First-principles data

CdZn3S3Te (Cm), neutral Te interstitial, 32-atom cell, from the pure elements | HSE (remark: doubtful: it includes the strain energy of another functional's geometry) | formation energy: 2.3 eV
iridium gallium germanide (IrGaGe₂) (Cmcm, #63), (110) slab, 3.6 Å film | r2SCAN+SOC | WF: 4.5 eV
ScNi2B2C (I4/mmm), (100) surface, 5.0 Å film | vdW-DF3-opt2 | calculated bandgap: 0.0 eV; vs lab value: bulk ScNi2B2C (I4/mmm): band gap = 0 eV (a metal, no gap)
In₃GaSeS₃ (Pm, #6), Si(In) center (next to 1 In and 3 S), 1 in 12 | GGA-PBEsol (remark: doubtful: it relaxed to a cell whose proportions differ from the given one's by over 8%) | substitutional energy: 1.0 eV
InTaOBr₄ (C2, #5) | GGA-PBEsol | electron band mass: 0.66 mₑ
intermetallic Ti₅Sn₃ (P6₃/mcm, #193) | r2SCAN+SOC | density of states N(E) averaged over approximately EF ± 0.4 eV: 0.837 states/eV per atom
intermetallic V₃WRu₂(010) (Cmmm, #65), 19.1 Å film | optPBE-vdW | density of states N(E) averaged over approximately EF ± 0.2 eV: 0.831 states/eV per atom
indium gallium aluminum nitride (InGaAl₂N₄) (Amm2, #38), O(N) center (next to 2 Al and 2 Ga), 1 in 32 | TM (remark: doubtful: it includes the strain energy of another functional's geometry) | substitutional energy: -1.3 eV
Y3Cu4Si2 (C2/m), (110) surface, 7.6 Å film | r²SCAN | mean nearest-neighbour distance: 2.539 Å | film thickness t from the outermost nuclear positions: 6.259 Å | minimum atomic pair distance r_min: 2.298 Å
SrCoTeO₅ (C2/c, #15) | SevenNet-l3i5 (machine-learned potential) | volume per atom: 14 Å^3/atom
tetragonal AgInSe₂(110), 6.4 Å film | GGA-PBEsol | valence band maximum below the vacuum level: 5.6 eV
SrCaCo₄GaB₃ (C2, #5) | MACE-MPA-0 (machine-learned potential) | bulk modulus B: 112 GPa
InTeS₂(112̄0) (R3̄m, #166), 3.8 Å film | GGA-PBEsol | E_surf: 0.2 J/m^2
FeOsAl4 (Pmc21) | r²SCAN | density of states N(E) averaged over approximately EF ± 0.4 eV: 0.419 states/eV per atom | spin polarisation near the Fermi level: 14.34 % | max. atomic spin moment ms: 1.564 μB
Fr2NbSeBr5 (I4mm) | GGA-PBEsol (remark: without LO-TO splitting) | highest-frequency Γ mode without LO–TO splitting: 334 cm⁻¹
intermetallic Ca₄PdIn(100) (C2/c, #15), 8.5 Å film | r2SCAN+rVV10 | density of states N(E) averaged over approximately EF ± 0.2 eV: 0.656 states/eV per atom
ordered CdSe₀.₂Te₀.₈ (I4̄m2, #119) | GGA-PBEsol | orientationally averaged effective hole mass (harmonic average): 0.135 mₑ | isotropic shear modulus μ (Hill approximation): 14.32 GPa | Young's modulus E in the Hill approximation: 38.66 GPa | C11: 66.65 GPa | C12: 25.86 GPa
intermetallic FeNi₇ (P4/mmm, #123), v(Ni)⁰ center (site 3 of 3), 32-atom cell, Fe-rich | GGA-PBEsol | formation energy: 1.5 eV
molybdenum arsenide (MoAs₂) (Cmc2₁, #36), (110) slab, 9.3 Å film | PET-OMat-S (machine-learned potential) | E_surf: 1.3 J/m^2
intermetallic TiGa(001) (I4₁/amd, #141), 4.8 Å film | HSE | WF: 4.0 eV
NbRhNi (Amm2), (100) surface, 13.5 Å film | GGA-PBEsol | E_surf: 2.6 J/m^2
gallium niobium oxide (GaNbO₄) (P2/c, #13) | HSE | calculated bandgap: 4.8 eV
cobalt aluminum silicide (Co₂AlSi₂) (P3̄m1, #164), Pt(Al) center, 1 in 6 | BLYP (remark: doubtful: it includes the strain energy of another functional's geometry) | substitutional energy: 1.6 eV
Fe6Co2N, (101) film, about 8 Å thick (on the ordered crystal's own axes), with Cu for the outermost Co | PBEsol+DMFT | maximum dynamically screened moment of a d shell in the paramagnetic state: 2.264 μB | maximum short-time (τ = 0) d-shell moment: 2.601 μB
NaGeP (P63mc) | PET-OMAD-S (machine-learned potential) | enthalpy of formation: -0.3 eV per atom
scandium indium gallium nitride (ScIn₃GaN₅) (R3m, #160), v(N)⁰ center (next to 3 In and 1 Sc), 30-atom cell | DD-r2SCANH | calculated largest spacing between adjacent energy levels near the Fermi level: 1.530 eV | calculated energy gap between occupied and unoccupied states: 0.000 eV | max. atomic spin moment ms: 0.083 μB
scandium cobalt germanide (ScCoGe) (P6̄2m, #189), (101̄0) slab, 16.5 Å film | GGA-PBEsol | mean nearest-neighbour distance: 2.500 Å | film thickness t from the outermost nuclear positions: 15.40 Å | minimum atomic pair distance r_min: 2.345 Å
HgZnSSe (Pm) | HSE | lattice constant a: 6.691 Å | b-axis length: 4.081 Å | cell length c: 7.151 Å
Zn2In2O5 (R3m), (11-20) surface, 6.9 Å film | MACE-MPA-0 (machine-learned potential) | E_surf: 0.8 J/m^2
ordered InAs₀.₂Sb₀.₈ (I4̄, #82) | WC | calculated bandgap: 0.0 eV
HfZrSiGeO₈ (I4̄m2, #119) | r²SCAN | electron band mass: 2.15 mₑ
intermetallic MoCr₄Pt (F4̄3m, #216), Mo(Pt)⁰ center, 24-atom cell, from the pure elements | HSE (remark: doubtful: it includes the strain energy of another functional's geometry) | formation energy: 0.6 eV